Computed values

1. ordered Ta0.5Nb0.5SiN3 [P3m1]: DFT (r2SCAN) formation enthalpy -1.0 eV/atom